At the r2SCAN+rVV10 level, Cd5Sn (space group P-6m2) shows a formation energy per atom of 0.07 eV per atom. At the r2SCAN+rVV10 level, Sr3Ir (space group Pnma) shows a G-modulus of 15 GPa and a Young's modulus of 37 GPa. At the r2SCAN meta-GGA level, CaMgGe (space group P4/nmm) shows a magnetic moment per atom of 0.00 μB per atom. According to r2SCAN meta-GGA, the (411) surface of tetragonal Al₄Fe₅ (space group I4/mmm, no. 139) has a surface energy σ of 1.85 J/m^2. At the the study of a defect (r2SCAN, against HSE06's band edges) level, the H interstitial (Hᵢ) in orthorhombic Ga₂O₄Sn (space group Ama2, no. 40) shows a defect formation energy E_f (EF at midgap, most favorable chemical potentials) of 1.11 eV. According to r2SCAN+U, tetragonal gadolinium chromate(V) (space group I4₁/amd, no. 141) has a ρ of 5.56 g/cc and a ΔE vs. competing phases of -6 meV per atom. At the r2SCAN meta-GGA level, hexagonal Fe₂Ge₃Mn₃ (space group P6₃/mcm, no. 193) shows a bulk elastic modulus of 113 GPa. According to r2SCAN meta-GGA, trigonal DyMn₂O₆ (space group P-31m, no. 162) has a G-modulus of 62 GPa and a Young's modulus of 166 GPa. According to r2SCAN, against HSE06's band edges, Mn on Y's site in YAl7N8 (space group Cm) has a position of the defect's donor level below E_CBM of 2.64 eV, an acceptor level position above Ev of 2.54 eV, an ionisation energy of the defect's deepest level with respect to the closer band edge of 1.99 eV, a defect PL peak position of 1.84 eV and a classical carrier capture barrier ΔEb of 1.20 eV. According to DFT (PBEsol), the B interstitial (Bᵢ) in β-AsRh₂ has a B binding energy (one added atom) of -0.67 eV, a ΔV_rel(B_i) of 14.9 Å3 and a change in total magnetic moment of the cell on adding one B atom of 0.00 μ_B. At the r2SCAN meta-GGA level, monoclinic AuCu₄Zn (space group C2/m, no. 12) (slab: large) shows a ΔE_S* (r2SCAN) of -1.31 eV and a difference in adsorption energies (H minus S) at the r²SCAN level of 1.11 eV. According to the study of adsorption in HSE06+D4 (starting from r2SCAN's structures), the (10-10) surface of trigonal Hf₅N₆Zr (space group P3m1, no. 156) has a N adsorption energy (HSE06+D4) of -1.06 eV. At the the RPA on formation and cohesion (on r2SCAN's orbitals) level, tetragonal GeNi₆V (space group P4/mmm, no. 123) shows an ACFDT-RPA formation energy of -0.18 eV per atom. At the r2SCAN meta-GGA level, the (100) surface of cubic GdRh₂ (space group Fd-3m, no. 227) shows a work function Φ of 3.57 eV. At the r2SCAN+rVV10 level, m-lanthanum orthovanadate shows a magnetic moment per atom of 0.00 μB per atom. At the r2SCAN meta-GGA level, rhombohedral Br₆K₄Mg (space group R-3c, no. 167) shows a formation energy per atom of -1.92 eV per atom. According to r2SCAN meta-GGA, hexagonal GeN₂Sc₃ (space group P6₃/mmc, no. 194) has an atomic volume of 14.0 Å³ per atom. According to r2SCAN+rVV10, Zn3BeS4 (space group I-42m) has a computed bandgap of 3.38 eV. According to HSE06 hybrid DFT, orthorhombic ordered Cd₀.₈Zn₀.₂S (space group Cmc2₁, no. 36) (carriers: holes) has a hole mass mh along the lowest-mass direction with the HSE06 hybrid functional of 1.09 m_e, a largest eigenvalue of the HSE06 hole effective mass tensor of 1.48 m_e, an assured hole density-of-states effective mass (HSE06) of 1.33 m_e, a HSE06 hole complexity factor of 1.1, an assured hole Fermi surface complexity factor (HSE06) of 1.1 and a minimum vertical separation between the two highest valence bands near the VBM (HSE06) of 0.02 eV. At the Slack's formula on r2SCAN's elastic constants level, monoclinic Ge₂O₆Sn (space group C2/c, no. 15) shows a lattice thermal conductivity estimated with the Slack equation at room temperature of 6.3 W/mK. At the r2SCAN meta-GGA level, the (001) surface of tetragonal Ag₈In₄Sr (space group I4/mmm, no. 139) shows a surface energy σ of 0.67 J/m^2. At the r2SCAN meta-GGA level, the (011) surface of orthorhombic Ge₂Pt₃ (space group Pnma, no. 62) shows a surface energy σ of 1.25 J/m^2. At the r2SCAN meta-GGA level, the (211) surface of Co7Si16Sb (space group Fm-3m) (no spin) shows a surface energy σ of 1.41 J/m^2. According to r2SCAN meta-GGA, tetragonal Fe₃Ni₁₂Ta (space group P4/mmm, no. 123) has a G-modulus of 106 GPa and a Young's modulus of 274 GPa. According to r2SCAN+U+rVV10, the (001) surface of tetragonal CuF₄Sr (space group I4/mcm, no. 140) has a surface energy σ of 0.69 J/m^2. At the r2SCAN meta-GGA level, YTa3O9 (space group P21) shows a formation energy per atom of -3.31 eV per atom. According to r2SCAN meta-GGA, the (21-30) surface of hexagonal Ag₃Au₃Li (space group P6₃/m, no. 176) has a work function Φ of 4.42 eV. According to r2SCAN+rVV10, trigonal AlGeW (space group P3₂12, no. 153) has a G-modulus of 129 GPa and a Young's modulus of 318 GPa. According to r2SCAN meta-GGA, orthorhombic Co₂Y₂Zn (space group Immm, no. 71) has a mean energy for a set of vacant lattice sites of 1.46 eV. At the HSE06+D3 level, rhombohedral ordered Hg₀.₅Zn₀.₅S (space group R3m, no. 160) shows an atomic volume of 21.9 Å³ per atom. At the the study of doping limits (r2SCAN+rVV10, against HSE06's band edges) level, Cu2SnSe2S (space group Cmc21) shows a CBM energy minus n-type Fermi-level pinning energy of -0.21 eV and a p-type doping limit relative to the valence band maximum of -0.46 eV. At the r2SCAN meta-GGA level, the (011) surface of monoclinic Ba₂SiTe₄ (space group P2₁/m, no. 11) shows a surface energy σ of 0.21 J/m^2.